monoclinic HfO2, F_O–Sc_Hf pair, charge -1, spin 1/2, on the O site with 3 Hf at a mean 2.08 Å, about C1 symmetry, nucleus: Sc with 6 O at 2.05 to 2.31 Å and 1 F at 2.19 Å, part of the defect, 4.21 Å from the atom with the most spin by DFT-HSE06 -> spin-up minus spin-down electron count in the atom's Voronoi cell 0.001 electrons, integrated d spin density inside the atomic PAW sphere 0.001 electrons